{"formula": "Ag4TeS7", "sg": "P1", "xc": "r²SCAN", "modulus of rigidity (Hill average) [GPa]": 11.28, "Hill-averaged Young's modulus [GPa]": 30.21, "ω_max(Γ) of the simulation cell [cm^-1]": 444.9, "νH": 0.339, "polycrystalline longitudinal sound velocity [km/s]": 3.115, "vt (polycrystal) [km/s]": 1.536}
{"formula": "TaZr3C2N2", "sg": "Cmmm", "xc": "HSE06", "N(E) within ~0.2 eV of EF [states/eV per atom]": 0.260}
{"formula": "SrCa3Se8", "sg": "P2", "xc": "OFR2", "atomic volume [Å³ per atom]": 25.8}
{"formula": "CsKBe2Br6", "sg": "Cm, monoclinic", "xc": "MN12-SX", "calculated band gap [eV]": 4.72}